DFT results

interstitial N near the interface of amorphous Al2O3 on amorphous InGaZnO4, 1.1 Å into the amorphous InGaZnO4 from interface 1, bonded to 1 Ga + 2 O at charge +3, bonded to 1 Al + 1 Ga + 1 O + 1 Zn at charge -1; TASK (remark: one site in one model; not converged with the cell's size; the same calculation in HSE06 missed its lab check); effective U for charge state +2: 0.47 eV
interstitial O near the interface of amorphous SiO2 on amorphous InGaZnO4 (model 2), 0.4 Å into the amorphous SiO2 from interface 2, bonded to 2 O at charge +2, bonded to 1 Si + 2 Zn at charge -2; DFT-HSE06 (remark: one site in one model; includes a wider rearrangement of the stack; this method missed its lab check); effective U for charge state 0: 0.21 eV